crystal, theory, remark, result
P63/mmc AuSn(0001)/I41/amd CaCrO4(100), r²SCAN+rVV10, this method failed a lab check: work of separation, work of separation per unit area 0.643 J m-2
R-3m RbErO2(10-14)/Pnma CsPbBr3(010), r²SCAN+rVV10, -, work of separation per unit area 0.644 J m-2; closest atomic contact across the interface 2.23 angstrom; interfacial dipole energy -1.85 eV
"I41/amd Sn(100)/Fm-3m Au(110), coincidence cell 2", r²SCAN+rVV10, -, work of separation per unit area 1.84 J m-2; closest atomic contact across the interface 2.78 angstrom; contact potential difference (CPD) -1.09 eV
Fm-3m SnF3(100)/F-43m InP(110), r²SCAN+rVV10, -, work of separation per unit area 0.454 J m-2; closest atomic contact across the interface 2.28 angstrom; interfacial dipole energy 0.408 eV
Pm-3m SrTiO3(100)/F-43m AlSb(100), r²SCAN+rVV10, -, work of separation per unit area 1.55 J m-2; closest atomic contact across the interface 1.85 angstrom; interfacial dipole energy -0.883 eV
P21/m TiS3(10-1)/Fm-3m Rb2S(110), r²SCAN+rVV10, -, work of separation per unit area 0.496 J m-2; closest atomic contact across the interface 2.11 angstrom; interfacial dipole energy 1.75 eV
Pnma Pt2Ge3(001) on Pm-3m CuAu3(110), r²SCAN+rVV10, -, work of separation per unit area 2.21 J m-2; closest atomic contact across the interface 2.38 angstrom; contact potential difference (CPD) -0.0571 eV
Fm-3m Mg2Sn(110)/P212121 Ag2SiO3(001), r²SCAN+rVV10, -, work of separation per unit area 2.55 J m-2; closest atomic contact across the interface 1.98 angstrom; interfacial dipole energy -0.141 eV
Fm-3m CoSi2(111)/P63/mcm Sc5Si3(0001), r²SCAN+rVV10, -, work of separation per unit area 2.78 J m-2; closest atomic contact across the interface 2.52 angstrom; contact potential difference (CPD) 2.72 eV
P21/c La2SiO5(100)/R-3m RbTbSe2(10-14), r²SCAN+rVV10, -, work of separation per unit area 0.781 J m-2; closest atomic contact across the interface 2.16 angstrom; interfacial dipole energy -0.550 eV
Fm-3m PrH2(111)/P63/mmc Ru(0001), r²SCAN+rVV10, -, work of separation per unit area 2.78 J m-2; closest atomic contact across the interface 1.75 angstrom; contact potential difference (CPD) -2.39 eV
"I41/amd Sn(110) on P63/mmc Ru(0001), fit 2", r²SCAN+rVV10, -, work of separation per unit area 2.99 J m-2; closest atomic contact across the interface 2.61 angstrom; contact potential difference (CPD) -0.611 eV
P42/mnm SnO2(100)/R-3m TlBiTe2(10-14), r²SCAN+rVV10, -, work of separation per unit area 0.723 J m-2; closest atomic contact across the interface 2.42 angstrom; interfacial dipole energy 1.36 eV
Tl(0001) on a CaCO3(10−14) substrate, r²SCAN+rVV10, this method failed a lab check: a work of adhesion's change between two substrates, interface separation energy 0.340 J m-2; Wad (capped at 2γ_metal) 0.336 J m-2; contact angle (CA) 106 deg
R-3m CdCl2(0001)/P-31m CaSb2O6(10-11), r²SCAN+rVV10, -, work of separation per unit area 0.344 J m-2; closest atomic contact across the interface 2.25 angstrom; interfacial dipole energy 0.109 eV
Fm-3m Al(100)/Cmcm Pd3Te2(110), r²SCAN+rVV10, -, work of separation per unit area 2.86 J m-2; closest atomic contact across the interface 2.41 angstrom; contact potential difference (CPD) -0.691 eV